r2SCAN run on amorphous Hf₂₂.₉Ge₈.₄Al₂.₄O₆₆.₃ (remark: a learned potential made the glass) finished: ε(0) = 15.0
r2SCAN run on CoB glass (atomic ratio Co:B = 65:35) (remark: a learned potential made the glass) finished: density = 7.928 g/cc, average coordination number Z = 11.9, bond length (mean) = 2.325 Å, per-atom formation energy = -0.0352 eV atom⁻¹
r²SCAN with HSE06's shift run on amorphous Si₂₀.₈Al₁₁.₈B₃.₂O₆₄.₂ (remark: a learned potential made the glass) finished: computed Tauc band gap = 6.70 eV, n at 633 nm = 1.519
r²SCAN with HSE06's shift run on amorphous Hf89Si11 oxide (remark: a learned potential made the glass) finished: computed Tauc band gap = 5.51 eV, n at 633 nm = 2.034
r²SCAN+rVV10 run on amorphous Hf₁₈.₂Nb₅.₇Si₅.₇Sr₄O₆₆.₃ (remark: a learned potential made the glass) finished: density = 6.757 g/cc, elastic modulus (E) = 104 GPa, mean cationic coordination number ⟨CN⟩ = 6.00, bond length (mean) = 2.108 Å, per-atom formation energy = -3.41 eV atom⁻¹
r²SCAN with HSE06's shift run on amorphous Hf₂₃.₆Y₁₁.₆O₆₄.₇ (remark: a learned potential made the glass) finished: computed Tauc band gap = 5.45 eV, n at 633 nm = 2.062
r²SCAN with HSE06's shift run on amorphous Ge48As5Te47 (remark: a learned potential made the glass) finished: n at 1550 nm = 4.792
r2SCAN run on amorphous Si₃₃.₆Ca₅.₃B₂O₂₆N₃₃.₁ (remark: a learned potential made the glass) finished: ε(0) = 7.87
r2SCAN run on amorphous Si₂₃.₃B₁₆.₂O₄₀N₂₀.₆ (remark: a learned potential made the glass) finished: ε(0) = 4.81
r²SCAN with HSE06's shift run on amorphous Sn₂₀.₉Zn₁₈.₆O₆₀.₅ (remark: a learned potential made the glass) finished: n at 633 nm = 2.067
r2SCAN run on FeCoBC glass (atomic ratio Fe:Co:B:C = 57:21:17:5) (remark: a learned potential made the glass) finished: density = 7.571 g/cc, average coordination number Z = 12.1, bond length (mean) = 2.446 Å, per-atom formation energy = 0.0563 eV atom⁻¹
r²SCAN with HSE06's shift run on amorphous B58Na30Ba12 oxide (remark: a learned potential made the glass) finished: computed Tauc band gap = 6.24 eV, n at 633 nm = 1.567